| Formula | Space group | System | Functional | Remark | Result | experiment |
|---|---|---|---|---|---|---|
| FeRhO4H2 | R3m, #160 | - | r²SCAN+rVV10 | - | formation energy per atom -1.2 eV atom⁻¹ | - |
| Tc2CuIn8 | P4/mmm | - | r2SCAN meta-GGA | - | cell volume per atom 23 Å^3/atom | - |
| MnSm2N2 | I4/mmm, #139 | - | r2SCAN meta-GGA | - | mass density 7.85 g/cm³; energy relative to the most stable decomposition products 14 meV/atom; density of states at the Fermi level 0.14 per eV per atom | - |
| spinel magnesium orthosilicate | - | - | r2SCAN meta-GGA | - | modulus of elasticity in shear 129 GPa; Young's modulus (Y) 316 GPa | shear modulus 119 GPa (ringwoodite); Mg2SiO4 (orthorhombic, Pnma): Young's modulus 201 GPa (polycrystal, 293 K) |
| BeS2 | P-421m, #113 | - | HSE06 hybrid DFT | - | static dielectric constant κ 4 | - |
| In2ZnGeN4 | I-42m, #121 | temperature: 300, grain: 20 | Boltzmann equation in PET-MAD, on a structure that the potential relaxed and DFT didn't | - | off-diagonal share of the lattice thermal conductivity at 300 K in an MLIP-based BTE calculation 0.00 %; fractional four-phonon scattering rate Γ_4/Γ_tot of heat-carrying phonons at 300 K from the Boltzmann transport equation (BTE) using an ML interatomic potential 4.0 %; phonon mean free path at 50% cumulative lattice thermal conductivity at 300 K (BTE, machine-learning potential) 225.7 nm; κ_lat (a axis, 300 K, MLIP-BTE) 42.48 W m-1 K-1; κ_lat along the b axis at 300 K from the phonon Boltzmann equation with a machine-learned potential 42.48 W m-1 K-1; lattice thermal conductivity along the c axis at 300 K (BTE, MLIP) 43.76 W m-1 K-1 | - |
| ordered Mg0.5Hg0.25Cd0.25S (122) surface | Pmm2, #25 | - | r2SCAN meta-GGA | - | surface energy per unit area 0.5 J m⁻² | - |
| TiAlLiO4 | P4322, #95 | - | r²SCANh | - | static dielectric constant κ 18 | - |
| rhenium triboride (10-11) surface | P-6m2, #187 | - | r2SCAN meta-GGA | - | surface energy per unit area 3.6 J m⁻² | - |
| ZnAcAsO | R-3m, #166 | - | HSE06 hybrid DFT | - | calculated energy band gap 1.4 eV | - |
| WSrON2 | Pca21, #29 | - | r²SCAN with spin-orbit coupling | - | VB-edge spin splitting Δ_v from r2SCAN 0.000 meV; linear-in-k spin-splitting parameter of the valence band edge from r²SCAN 0.04 eV Å; Rashba-like share of the spin pattern at the top of the valence band (r2SCAN meta-GGA) 0.00 %; conduction-band-edge spin splitting calculated with r²SCAN 74 meV; CBM k-linear spin-splitting strength (r2SCAN+SOC) 0.42 eV Å | - |
| Zn3Y2Pr2Ca | P4/mmm, #123 | - | r2SCAN meta-GGA | 4f moments left out; the magnetic order is undecided | maximum local moment m_max 0.24 μ_B; magnetization 0.03 T; absolute spin polarisation at the Fermi level 11 % | - |
| ThSrAs2 | R-3m, #166 | - | r²SCAN+rVV10 | - | mass density 6.65 g/cm³; energy relative to the most stable decomposition products -89 meV/atom; energy of cohesion 5.20 eV atom⁻¹ | - |
| gamma-molybdenum monocarbide | - | wavelength: 1240, thickness: 10 | r²SCAN, from the optical spectrum | - | ħω_p (Drude) 4.17 eV | - |
| ZnIr5NiLi3 | Cm, #8 | - | GGA-PBEsol | - | modulus of elasticity in shear 79 GPa; Young's modulus (Y) 208 GPa | - |
| PdLi2As | F-43m, #216 | - | r2SCAN meta-GGA | - | cell volume per atom 14 Å^3/atom | - |
| PtGe3O8 | Cmmm | temperature: 300 | Boltzmann equation in r²SCAN | - | Tr(κ_L)/3 (r2SCAN, T = 300 K) 39.1 W m-1 K-1; smallest principal value of the lattice thermal conductivity tensor at 300 K from the Boltzmann transport equation with r²SCAN 32.65 W m-1 K-1; lattice thermal conductivity anisotropy ratio κ_max/κ_min at 300 K (BTE, r2SCAN) 1.53; r2SCAN BTE mode-averaged phonon linewidth normalized by frequency at 300 K 0.73 %; coherence fraction κ_C/(κ_P + κ_C) at 300 K from r2SCAN BTE calculations 1.00 % | - |
| PbCaSe2 | R-3m, #166 | - | an optimally tuned hybrid with spin-orbit coupling | - | calculated energy band gap 1.7 eV | - |
| Ga2Ni4MnHf (11-20) surface | R-3m, #166 | - | r2SCAN meta-GGA | - | work function φ 4.4 eV | - |
| lutetia | Ia-3, #206 | - | Boltzmann equation in r²SCAN | - | coherence fraction κ_C/(κ_P + κ_C) at 300 K from r2SCAN BTE calculations 8.00 %; lattice thermal conductivity anisotropy ratio κ_max/κ_min at 300 K (BTE, r2SCAN) 1.00; smallest principal value of the lattice thermal conductivity tensor at 300 K from the Boltzmann transport equation with r²SCAN 13.77 W m-1 K-1; r2SCAN BTE mode-averaged phonon linewidth normalized by frequency at 300 K 1.30 %; direction-averaged lattice contribution to the thermal conductivity at 300 K from Boltzmann transport theory at the r2SCAN level 13.77 W m-1 K-1; r²SCAN κ_l,avg at T = 300 K and grain size d = 20 nm 3.7 W m-1 K-1 | thermal conductivity 12.5 W/(m K) (bixbyite, 303 K, undoped) |
| BeCo2O4 | Fd-3m | - | r²SCAN+U | - | calculated minimum vertical gap between the valence and conduction bands 2.73 eV | - |
| Ga2ZnRh3 | P4/mmm, #123 | - | r2SCAN meta-GGA | - | cell volume per atom 13 Å^3/atom | - |
| Sc7O8 | Fm-3m | - | r2SCAN meta-GGA | - | ρ(300 K) 34 uOhm cm | - |
| CdBaO2 | Pnma, #62 | temperature: 300 | r2SCAN meta-GGA | - | lattice thermal conductivity along the most conductive direction at 300 K (BTE, r2SCAN) 4.01 W m-1 K-1; mean κ_lat at 300 K with no phonon–isotope scattering (r2SCAN phonon BTE) 3.64 W m-1 K-1; four-phonon contribution to the total scattering rate of heat-carrying phonons at 300 K (BTE, r2SCAN) 6.9 %; phonon mean free path at 50% cumulative lattice thermal conductivity at 300 K (BTE, r2SCAN) 20.7 nm; aa component of the lattice thermal conductivity tensor at 300 K (BTE with r2SCAN force constants) 3.42 W m-1 K-1; κ_lat,b (300 K, BTE, r2SCAN) 4.01 W m-1 K-1 | - |